Calculations on BaSrFe2O6 (Fm-3m) with r2SCAN yield a net magnetization of 0.80 μB per atom.
Calculations on La4BiSbO4 (Cmmm) with HSE06 yield an electronic DOS in a window of about ±0.4 eV centered on the Fermi energy of 0.141 states/eV per atom, an arithmetic mean of the Voigt and Reuss shear moduli of 32.92 GPa, a modulus of elasticity (Hill average) of 84.68 GPa, a highest zone-center phonon frequency of the computed cell of 536.9 cm-1, a formation energy referenced to the I4/mmm phases of La2BiO2 and La2SbO2 of 0.530 meV/atom and an isotropic Poisson ratio (VRH) of 0.286.
Calculations on tetragonal ordered Mg0.4Hg0.2Zn0.4Se (I-4m2) with PBEsol yield a calculated minimum direct band gap of 0.888 eV.
With r2SCAN, we obtain for trigonal ordered CdPbS0.5Se1.5 (P3m1) (remark: doubtful) an electron effective mass m* of 0.60 m₀.
Calculations on orthorhombic Al2BaTe2Se2 (Pnc2) with r2SCAN yield a ΔE_f of -1.29 eV atom⁻¹.
Calculations on orthorhombic NbLiS3 (Amm2) with PBEsol yield a crystal density of 2.875 g/cm³, an average nearest-neighbor distance ⟨d_NN⟩ of 2.293 Å, a cell length a of 4.546 Å, a b lattice parameter of 6.664 Å, a lattice parameter c of 7.473 Å and an average of the 11 shortest interatomic distances from the Li site of 3.374 Å.
Calculations on orthorhombic CrV3B2 (Fmm2) with PET-OMat-S (machine-learned potential) yield a volume of 10.3 Å3/atom.
Calculations on orthorhombic MoTiN (Pmn2_1) with r²SCAN+SOC yield a ΔE_f of -0.99 eV atom⁻¹.
With GAM, we obtain for tetragonal MgSe (P4_2/mnm) (+1.6% biaxial strain in the (100) plane, other dimensions held) a lowest zone-centre optic mode frequency (negative when imaginary) of 58.94 cm-1, a mean electronic dielectric constant ε_∞ of 4.365 and a mean long-wavelength refractive index of 2.089. Measurements on unstrained MgSe (phase not stated) find a refractive index of 2.44 (at 589 nm). Measurements on unstrained MgSe (rock salt, Fm-3m) find an electronic permittivity of 5.9.
With DD-PBE0, we obtain for tetragonal Tl2FrCl3 (I4/mmm) a calculated energy band gap of 5.20 eV.
Calculations on tetragonal Sn3CdTe4 (P4/mmm) with PBEsol yield a lowest zone-centre optic mode frequency (negative when imaginary) of 20.87 cm-1.
With r2SCAN, we obtain for orthorhombic Au2Cs3Br (Immm) (at 3 GPa) a volume of 38.9 Å3/atom.
Calculations on MgCdGe2P4 (I-4) with PET-OMat-S+D3(BJ) (machine-learned potential) yield a volume of 22.0 Å3/atom.
Calculations on trigonal Al2VTi5C4 (P3m1) with HSE06 yield a volume of 12.2 Å3/atom.
With HSE06, we obtain for trigonal ordered MgPbS0.5Se1.5 (P3m1) a calculated minimum direct band gap of 2.277 eV.
With PBEsol, we obtain for monoclinic ordered BaYAgSe0.5S2.5 (Cm) (on the lattice of Ba2La2Ag2SeS5) (remark: doubtful) a mean electronic dielectric constant ε_∞ of 6.985 and a mean long-wavelength refractive index of 2.643.